1. third transition state in the aqueous cleavage of the Ge-Ge bond of Ge(GeH3)(OH)2-GeH3 (a cluster model of germanium) by F⁻, 1 further explicit water, etchant at 1 mol/L, associative path; at this point: H transfer: B3LYP-D4/C-PCM distance between the central Ge and the leaving Ge 4.157 angstrom, magnitude of the imaginary frequency ν‡ 1377 cm-1